DFT results

When tetragonal Co$_2$ZrSi$_2$ (space group I4/mmm) (+0.75% [100]/[001] shear strain) is calculated with PBEsol, the density of electronic states g(E) within roughly 0.2 eV on either side of the Fermi level is 0.516 states/eV per atom, the E$_{strain}$ is 0.284 meV/atom and the shear stress τ is 0.924 GPa.

When PtNiTe2 (space group P-3m1) (+1.5% uniaxial strain along [1-100], other dimensions held) is calculated with PBE, the density of electronic states g(E) within roughly 0.2 eV on either side of the Fermi level is 0.662 states/eV per atom, the E$_{strain}$ is 1.901 meV/atom and the uniaxial stress σ (positive in tension) is 2.087 GPa.

We ran LDA on trigonal ordered In$_{0.75}$Ga$_{0.25}$Se$_{0.75}$S$_{0.25}$ (space group P3m1) and found that its lowest ω$_{opt}$(Γ) (< 0 if imaginary) is 15.92 cm⁻¹.

When tetragonal SrCaPbTiO$_6$ (space group I-4) is calculated with PBEsol, the electron effective mass is 0.41 m₀.

When chalcopyrite CuGaSe$_2$ (+1.6% equibiaxial strain in (001), other strain components zero) is calculated with LDA, the E$_{strain}$ is 5.375 meV/atom and the average of the two in-plane principal stresses (tension taken as positive) is 2.447 GPa.

We ran r2SCAN on TiW2CN2 (space group Amm2) (remark: doubtful) and found that its density of electronic states g(E) within roughly 0.2 eV on either side of the Fermi level is 0.045 states/eV per atom.

When tetragonal ordered HfSn$_{0.5}$Si$_{0.5}$O$_4$ (space group I-4m2) (ε$_{biax}$ = +3% in the (001) plane) is calculated with LDA, the E$_{strain}$ is 22.51 meV/atom and the average of the two in-plane principal stresses (tension taken as positive) is 10.11 GPa.

When h-BN (space group P63/mmc) (+3.6% shear strain between [1-100] and [11-20]) is calculated with rev-vdW-DF2 (remark: doubtful), the hole effective mass (harmonic mean over directions) is 0.986 m₀.